Simulation summary

1. diamond cubic Si (space group Fd-3m), In on Si's site next to interstitial Cr, charge 0, spin 5/2, about C3v symmetry, nucleus: Si with 4 Si at 2.35 to 2.36 Å, 4.52 Å from the atom with the most spin, mean of 3 alike: PBEsol on HSE06 geometries Voronoi spin population of the atom 0.011 electrons
2. 4H-SiC (space group P63mc), Pt on C's site, 4H polytype, quasi-cubic (k) C site, neutral: r²SCAN + T-matrix (remark: not checked against measurements) lowest resonant phonon-scattering frequency, sharp or broad, from the scattering phase shifts 3.2 THz
3. amorphous In-Zn oxide (In:Zn = 1:2), O atom (bonded to 2 In and 2 Zn; 3.86 Å from the defect) at an O vacancy (charge 0; the missing O was bonded to 2 In and 2 Zn; nearest metals Zn at 1.7 Å, In at 2.1 Å, In at 2.1 Å, Zn at 2.7 Å and Zn at 3.3 Å): HSE06 on r²SCAN geometries (remark: such values missed their lab check; a learned potential made the glass; it may ionize in a larger cell) C_Q (e²qQ/h) of ¹⁷O 1.60 MHz
4. Cl on O's site in amorphous In-Ga-Zn oxide (In:Ga:Zn = 5:1:6), at an O site originally bonded to Ga at 1.82 Å, In at 2.13 Å, In at 2.19 Å, Fermi level at the conduction band minimum, against ½Cl2 and ½O2: HSE06 (remark: a learned potential made the glass; not checked against measurements; one site in one model; the ion has left its site, so it's more like an interstitial near a neutral vacancy; includes a lasting rearrangement of the glass) charged-state formation energy (q = -1) 3.86 eV
5. aqueous cleavage of the Si-O bond of Si(OH)3-OAs(OH)2 (a cluster model of arsenic-doped oxide) by H3PO4 with H3O⁺, explicit solvation by 3 extra waters, 1 molar etchant in preassociated form, associative channel: r²SCAN-D4/SMD//B3LYP-D4 (remark: this method missed its lab check; the change with temperature is unreliable) log10(k_Eyring/s⁻¹) per bond at 80 °C with 1 mol/L pre-associated etchant 3.7, log10(k_Eyring/s⁻¹) per bond at 160 °C with 1 mol/L pre-associated etchant 3.4
6. reactant complex of the gas-phase abstraction Ru(C2H5)Cp(CO)2 + O → Ru(CH3CH)Cp(CO)2 + OH, triplet electronic state: ωB97X-D3(BJ) molar entropy at 298 K and 1 bar referenced to the isolated reactants -114.6 J/(mol K), additional inter-reactant Ru–O bond distance 2.52 angstrom, Ru-O Mayer bond order (extra bond between the reactants) 0.44, Σq_Hirshfeld (atoms of reactant 1) 0.23 e, integrated spin density on the atoms of reactant 1 0.46
7. interstitial H near the interface of orthorhombic HfO2(100) on amorphous Al2O3, 3.6 Å into the amorphous Al2O3 from interface 1, bonded to 1 O at charge +1, bonded to 2 Al at charge -1: TASK (remark: one site in one model; shallow levels aren't counted; includes a wider rearrangement of the stack) lowest-energy charge state with the Fermi level at the valence-band maximum of orthorhombic HfO₂ 1 e, most stable charge state for EF at the conduction band minimum of orthorhombic HfO₂ -1 e
8. near-interface V_O–F defect in the o-Hf₀.₅Zr₀.₅O₂(100)/a-SiO₂ stack, 1.8 Å from interface 2, on the orthorhombic Hf₀.₅Zr₀.₅O₂ side: HSE06 (remark: one site in one model; not checked against measurements) energy of the passivation reaction with F₂ molecules (negative if exothermic), Fermi energy at mid-gap of o-phase Hf₀.₅Zr₀.₅O₂ -4.97 eV, passivation reaction energy (negative if exothermic) from HF, releasing 1/2 H2 (Fermi level at mid-gap of orthorhombic Hf0.5Zr0.5O2) -2.06 eV
9. SiHCl₃ adsorbed on the bare (110) facet of Ta, 0.81 intact molecules per nm²: rev-vdW-DF2 (remark: the same calculation in r2SCAN+rVV10 missed its lab check; at best metastable, as a reacted form is lower in r2SCAN+rVV10) adsorbate binding energy Eb (more negative = stronger binding) -0.38 eV
10. O vacancy in the interfacial region of orthorhombic Hf₀.₅Zr₀.₅O₂(100) on amorphous Al₂O₃, 0.7 Å from interface 1 in a-Al₂O₃, coordinated by 2 Al and 1 Hf: HSE06 (remark: one site in one model; a lower structure may be missing; this method missed its lab check) Hubbard U of the defect level, U_eff, with q = +1 as the middle charge state 0.34 eV
11. removal of a neutral NiPr₂ fragment from TeCl(NiPr₂)⁺ in vacuum to leave TeCl⁺: ωB97M-V//ωB97X-D3(BJ) (remark: not checked against measurements; the ion is at best metastable) 0 K dissociation energy 3.24 eV
12. third transition state in the aqueous cleavage of the Si-Si bond of Si(OH)3-SiH2SiH3 (a cluster model of silicon) by F⁻, 3 further explicit waters, etchant at 1 mol/L, associative path; at this point: H transfer: ωB97M-V/SMD//B3LYP-D4 q_IAO(central Si) 1.96 e, leaving-silicon IAO charge -0.14 e
13. gas-phase abstraction WH2Cp2 + O → WHCp2 + OH: transition-state theory with Eckart tunneling on ωB97M-V//ωB97X-D3(BJ) (remark: not checked against measurements; in ωB97M-V at 300 °C it's limited by collisions, so only an upper bound; the pair may lose H2 instead; overstated, as the saddle lies below the reactants; the pair may be trapped as a complex; strong spin-orbit coupling is left out) log10 of the fraction of collisions leading to reaction at 100 °C (high-pressure limit) 0.0, log10 of the fraction of collisions leading to reaction at 200 °C (high-pressure limit) 0.0, log10 of the fraction of collisions leading to reaction at 300 °C (high-pressure limit) 0.0, log10 of the fraction of collisions leading to reaction at 400 °C (high-pressure limit) 0.0
14. zinc-blende GaAs (space group F4̄3m, no. 216), vacancy–As complex (V_Ga–As_Ga), charge 0, spin 1/2, about C1 symmetry, nucleus: As with 4 Ga at 2.45 to 2.47 Å, 4.05 Å from the atom with the most spin: r²SCAN on HSE06 geometries (remark: probably depends on the cell's size; the isotropic part lacks core polarization; in a test radical the isotropic part was over 25% off the all-electron value) A_iso(⁷⁵As) 22.8 MHz, axial component T of the As-75 hyperfine tensor (A∥ = a_iso + 2T) 16.0 MHz
15. GaAl3P4 (space group P-43m), interstitial B, an ordered alloy: r²SCAN with HSE06 band edges (remark: a lower state may be missing; an unsure finite-size correction) ε(3+/+) − Ev 0.40 eV, Ec − ε(3+/+) 1.91 eV
16. one N2 molecule on free-standing monolayer h-BN with a 13-atom hole (the three rings about one B) whose 9 rim atoms each carry one H, in its physisorption well: HSE06-D3(BJ) on r²SCAN+rVV10 geometries calculated zone-center energy gap in a periodic sheet of 92 atoms 4.66 eV
17. Hf₀.₅Zr₀.₅O₂:Lu (Pca2₁, 6.25% cation-site substitution, 1.56% of O sites vacant for charge balance), -2% biaxially strained (111) film, disorder represented by a single Hf₁₅Zr₁₅Lu₂O₆₃ SQS, concerted polarization flip, polar and spacer layers exchanging roles: PBEsol (remark: not checked against measurements) energy barrier for polarization reversal 44.0 meV per formula unit, energy difference between the reversed and initial states at fixed dopant positions 18.1 meV per formula unit, Ps along c (ΔP/2) 53.9 μC/cm2
18. O vacancy in the interfacial region of orthorhombic HfO₂(100) on amorphous SiO₂, 1.8 Å into the orthorhombic HfO2 from interface 2, at a site bonded to 3 Hf, Fermi level at the VBM of orthorhombic HfO2, against O2 molecules: r2SCAN (remark: one site in one model; not converged with the cell's size; not checked against measurements) ΔHf (q = +2) 0.50 eV, ΔHf (q = +1) 3.66 eV, ΔHf (q = 0) 6.95 eV, ΔHf (q = -1) 11.28 eV
19. Cu (space group Fm3̄m, no. 225), solute Sb on the (111) surface, hcp-site adsorption of Sb on the 12.4 Å wide terraces of unreconstructed (557), A steps ({100} microfacets), 1 adatom per 7.6 Å of step: PBEsol (remark: not checked against measurements; on a coarse k-mesh) relative energy ΔE with respect to the preferred terrace adatom site 0.04 eV
20. the aqueous cleavage of the Si-O bond of Si(CH2NH2)(OH)2-OSiH3 (a cluster model of a low-k film or a silane's monolayer) by HF2⁻, 3 further explicit waters, etchant at 1 mol/L, associative path: ωB97M-V/SMD//B3LYP-D4 (remark: this method missed its lab check) common logarithm of the per-bond second-order rate constant k2 in L mol⁻¹ s⁻¹ (Eyring theory, 25 °C, infinite dilution) 8.3
21. corundum (Al₂O₃), Mg–La complex (Mg_Al–La_Al), energetically preferred configuration in each charge state: HSE06 (remark: not checked against measurements) charge-state -1 relaxation volume, Fermi level pinned to the valence band edge 21.9 Å3, relaxation volume of the defect with charge -1, electron chemical potential at the CBM 13.7 Å3, sensitivity of the defect formation energy to biaxial tensile strain in the (001) plane, charge state -1, electron chemical potential at the VBM -813 meV/%, lowest slope of formation energy vs. tensile strain among defect orientations, uniaxial stress along [100], charge -1, Fermi level at the valence band maximum -301 meV/%, maximum strain derivative of the defect formation energy over orientations, uniaxial tension along [100], charge state -1, Fermi level at the VBM -273 meV/%
22. m-HfO₂, W–Si complex (W_Hf–Si_Hf), charge -1, spin 1/2, about C1 symmetry, nucleus: O with 1 Si at 1.68 Å and 2 Hf at 2.10 to 2.18 Å, 3.75 Å from the atom with the most spin: HSE06 (remark: may be spin-contaminated) p-orbital spin population in the atom's PAW sphere -0.038 electrons
23. β-Si₃N₄ (space group P6₃/m, no. 176), P–Mg complex (P_Si–Mg_Si), charge 0, spin 1/2, about C1 symmetry, nucleus: Si with 4 N at 1.73 to 1.74 Å, 3.31 Å from the atom with the most spin: PBEsol on HSE06 geometries Voronoi spin population of the atom 0.001 electrons
24. bare (111) surface of cubic bixbyite In₂O₃, N atom (bonded to 2 C and Hf; one of 2 alike) of intact adsorbed Hf(NEtMe)4, adsorbate coverage of 0.56 per nm²: r²SCAN ΔSCF on r²SCAN+rVV10 geometries (remark: not checked against measurements) ΔBE(N 1s) relative to N bonded to 2 C and 1 Hf in Hf(NEtMe)4(g) -0.03 eV, initial-state N 1s binding energy shift with respect to N bound to 2 C and Hf in gaseous TEMAH 0.86 eV, final-state term ΔE_final of the N 1s binding-energy shift from N with 2 C and one Hf as nearest neighbours in Hf(NEtMe)4 vapour -0.89 eV